DFT results

Q: What does r²SCAN+rVV10 give for Bi2Cu2Se5 (space group #166)?
A: The formation enthalpy is -0.30 eV atom⁻¹.

Q: What does r²SCAN+U give for CoPtGa2O6 (space group #33)?
A: The formation enthalpy is -1.53 eV atom⁻¹.

Task: estimate the r2SCAN result for Ti8Pt9Ge8 (space group #216) (no spin).
Answer: formation enthalpy -0.86 eV atom⁻¹

Q: What does r²SCAN+rVV10 give for AuSb2Xe2F12 (space group P-1)?
A: The formation enthalpy is -1.96 eV atom⁻¹.

Q: What does r²SCAN+rVV10 give for TiMoCo2Ge2 (space group #115)?
A: The formation enthalpy is -0.44 eV atom⁻¹.

Task: estimate the r2SCAN result for Nb3Mo2C (space group #11).
Answer: formation enthalpy -0.29 eV atom⁻¹

Task: estimate the r2SCAN result for CoRh2 (space group #62).
Answer: formation enthalpy 0.04 eV atom⁻¹

Q: What does r²SCAN+rVV10 give for MoAu5P4 (space group #11) (no spin)?
A: The formation enthalpy is -0.17 eV atom⁻¹.

Q: What does r²SCAN+rVV10 give for ZnSn2Sb2 (space group #16)?
A: The formation enthalpy is -0.06 eV atom⁻¹.

Q: What does r2SCAN give for Al2RhO5 (space group C2/c)?
A: The formation enthalpy is -2.37 eV atom⁻¹.

Task: estimate the r²SCAN+U result for Li2CuFeRh4O9 (space group #160).
Answer: formation enthalpy -1.28 eV atom⁻¹

Task: estimate the r2SCAN result for LaCr3Sn (space group #11).
Answer: formation enthalpy -0.29 eV atom⁻¹

Q: What does r²SCAN+U+rVV10 give for NiCoScF7 (space group #33)?
A: The formation enthalpy is -3.08 eV atom⁻¹.

Task: estimate the r2SCAN result for Fe4Al3Ge (space group I4/mmm).
Answer: formation enthalpy -0.11 eV atom⁻¹

Task: estimate the r2SCAN result for La3InO6 (space group R3).
Answer: formation enthalpy -3.16 eV atom⁻¹

Task: estimate the r2SCAN result for Ba2SrGe2 (space group #14).
Answer: formation enthalpy -0.64 eV atom⁻¹

Task: estimate the r²SCAN+rVV10 result for Cr2Bi3 (space group #6).
Answer: formation enthalpy 0.05 eV atom⁻¹

Task: estimate the r2SCAN result for Cu5C2S (space group #1).
Answer: formation enthalpy -0.02 eV atom⁻¹

Task: estimate the r²SCAN+rVV10 result for Al(NO3)2F (space group #148).
Answer: formation enthalpy -1.19 eV atom⁻¹

Task: estimate the r²SCAN+rVV10 result for Sc2ZrO5 (space group #14) (no spin).
Answer: formation enthalpy -3.79 eV atom⁻¹

Task: estimate the r2SCAN result for SrMn3HfN5 (space group #160).
Answer: formation enthalpy -0.84 eV atom⁻¹

Task: estimate the r2SCAN result for Hf2Fe3Co (space group #166).
Answer: formation enthalpy -0.26 eV atom⁻¹

Task: estimate the r²SCAN+U result for Cu3Fe3Sc5CrO15 (space group #157).
Answer: formation enthalpy -2.58 eV atom⁻¹

Task: estimate the r²SCAN+rVV10 result for ScTi3Sb4 (space group #166).
Answer: formation enthalpy -0.63 eV atom⁻¹

Q: What does r²SCANh give for olivine-type MgAl2S4?
A: The formation enthalpy is -1.43 eV atom⁻¹.

Q: What does r2SCAN give for W3SiN5 (space group #12)?
A: The formation enthalpy is -0.69 eV atom⁻¹.

Q: What does r2SCAN give for Lu2Ta3ReRu8OsSn5 (space group #25)?
A: The formation enthalpy is -0.36 eV atom⁻¹.

Q: What does r2SCAN give for PtAu2O5 (space group #14)?
A: The formation enthalpy is -0.29 eV atom⁻¹.

Q: What does r2SCAN give for Th3IrH4O4 (space group #38)?
A: The formation enthalpy is -2.33 eV atom⁻¹.

Task: estimate the vdW-DF-cx result for BaSbSe2S (space group P21/c).
Answer: formation enthalpy -1.06 eV atom⁻¹

Q: What does r2SCAN give for ordered Sc0.5Ga0.5N (space group #31)?
A: The formation enthalpy is -1.36 eV atom⁻¹.

Task: estimate the r2SCAN result for Pt3Ge7Ru4O21 (space group Cmc21) (no spin).
Answer: formation enthalpy -1.24 eV atom⁻¹